Within DFT (PBEsol), the neutral germanium vacancy (site 4 of 5) in trigonal SnGe5Si2 (space group P3m1, No. 156) (32-atom supercell, referenced to the pure elements) (remark: doubtful: it includes the strain energy of another functional's geometry) is found to have a defect formation enthalpy ΔHf of 2.42 eV.
The neutral tungsten vacancy in monoclinic tungsten diarsenide (space group C2/m, No. 12) (36-site supercell, μ_As at the As-rich limit) was studied in MACE-MPA-0 (machine-learned potential), where its defect formation enthalpy ΔHf equals 0.97 eV.
Within TPSS, a neutral Al vacancy in Ir3Al (space group Pm-3m) (32-atom cell, Ir-rich) (remark: doubtful: it includes the strain energy of another functional's geometry) is found to have a defect formation enthalpy ΔHf of 2.65 eV.
Within MACE-MPA-0 (machine-learned potential), the neutral selenium vacancy in trigonal ZrSnS3Se (space group P3m1, No. 156) (24-atom supercell, referenced to the pure elements) (remark: doubtful: it includes the strain energy of another functional's geometry) is found to have a defect formation enthalpy ΔHf of 2.21 eV.
Within SevenNet-l3i5+D3(BJ) (machine-learned potential), neutral fluorine in an interstitial position in tetragonal HfZrTiGeO8 (space group I-4, No. 82) (24-atom supercell, referenced to the pure elements) is found to have a defect formation enthalpy ΔHf of 0.81 eV.
The neutral selenium vacancy (site 5 of 6) in trigonal SnPt3S2Se6 (space group P3m1, No. 156) (36-atom supercell, referenced to the pure elements) was studied in PBE+D3(BJ) (remark: doubtful: it relaxed to a cell whose proportions differ from the given one's by over 8%), where its defect formation enthalpy ΔHf equals 2.08 eV.
The neutral tin vacancy in orthorhombic SnGeSe2 (space group Pmc21, No. 26) (32-atom supercell, referenced to the pure elements) was studied in rev-vdW-DF2, where its defect formation enthalpy ΔHf equals 1.99 eV.
Neutral fluorine in an interstitial position in alpha-molybdenum(IV) telluride (+2% biaxial (0001) strain, 24-atom supercell, Te-rich conditions) was studied in vdW-DF2 (remark: doubtful: it includes the strain energy of another functional's geometry), where its defect formation enthalpy ΔHf equals -0.20 eV.
Within DFT (PBEsol), the neutral germanium vacancy (site 2 of 3) in tetragonal Ge5C (space group I-4m2, No. 119) (30-site supercell, μ_Ge at the Ge-rich limit) is found to have a defect formation enthalpy ΔHf of 0.34 eV.
The neutral phosphorus vacancy in hexagonal boron monophosphide (space group P63/mmc, No. 194) (48-site supercell, μ_P at the P-rich limit) was studied in LAK (remark: doubtful: it includes the strain energy of another functional's geometry), where its defect formation enthalpy ΔHf equals 6.94 eV.
Within PBE+D3(BJ), a neutral H interstitial in 2H-TaS2 (space group P63/mmc) (24-atom cell, Ta-rich) is found to have a defect formation enthalpy ΔHf of -0.53 eV.
A neutral chromium-on-silicon antisite defect in a sheet of chromium silicon tritelluride (30-atom supercell, referenced to the pure elements) was studied in DFT (PBE), where its defect formation enthalpy ΔHf equals 1.17 eV.
A neutral tellurium-on-germanium antisite defect in rhombohedral gallium germanium telluride (space group R-3m, No. 166) (24-atom supercell, referenced to the pure elements) was studied in MACE-MPA-0 (machine-learned potential) (remark: doubtful: it includes the strain energy of another functional's geometry), where its defect formation enthalpy ΔHf equals 0.70 eV.
Within PET-OMAD-S (machine-learned potential), the neutral molybdenum vacancy (next to 4 Mo and 4 Re) in tetragonal Mo3Re (space group P4/mmm, No. 123) (32-site supercell, μ_Re at the Re-rich limit) is found to have a defect formation enthalpy ΔHf of 2.46 eV.
Neutral nitrogen in an interstitial position in B20 cobalt monosilicide (32-site supercell, μ_Si at the Si-rich limit) was studied in MACE-MPA-0 (machine-learned potential), where its defect formation enthalpy ΔHf equals 2.24 eV.
The neutral selenium vacancy (next to 3 Mo) in trigonal WMoSe2Te2 (space group P3m1, No. 156) (24-atom supercell, referenced to the pure elements) was studied in PET-OMat-S (machine-learned potential) (remark: doubtful: it includes the strain energy of another functional's geometry), where its defect formation enthalpy ΔHf equals 3.10 eV.
Within PBE+D4, a neutral selenium interstitial in trigonal elemental selenium (27-atom supercell, referenced to the pure elements) is found to have a defect formation enthalpy ΔHf of 2.49 eV.
Within rev-vdW-DF2, the neutral chlorine vacancy (next to 3 W) in trigonal WMoP2Cl2 (space group P3m1, No. 156) (+2.25% biaxial (0001) strain, 24-atom supercell, elemental reference states) (remark: doubtful: it includes the strain energy of another functional's geometry) is found to have a defect formation enthalpy ΔHf of 2.91 eV.
Within PET-OMAD-S (machine-learned potential), a neutral Hf vacancy in HfZrC2 (space group R-3m) (28-atom cell, from the pure elements) is found to have a defect formation enthalpy ΔHf of 9.47 eV.
Within DFT (PBEsol), the neutral cobalt vacancy in 2H delafossite silver cobaltite (32-atom supercell, referenced to the pure elements) is found to have a defect formation enthalpy ΔHf of 3.76 eV.
Within DFT (PBEsol), the neutral sodium vacancy in monoclinic Na2LiN3O6 (space group Cm, No. 8) (24-atom supercell, referenced to the pure elements) is found to have a defect formation enthalpy ΔHf of 3.70 eV.
Within MACE-MPA-0 (machine-learned potential), a neutral Ge interstitial in Si6C5Ge (space group Pmm2) (48-atom cell, from the pure elements) is found to have a defect formation enthalpy ΔHf of 4.51 eV.
Within RPBE, the neutral yttrium vacancy (site 1 of 2) in monoclinic Y2TaNbO8 (space group C2, No. 5) (24-atom supercell, referenced to the pure elements) (remark: doubtful: it includes the strain energy of another functional's geometry) is found to have a defect formation enthalpy ΔHf of 13.90 eV.
A neutral Rb vacancy in CsRbI2 (space group R-3m) (28-atom cell, from the pure elements) was studied in SevenNet-0 (machine-learned potential), where its defect formation enthalpy ΔHf equals 2.38 eV.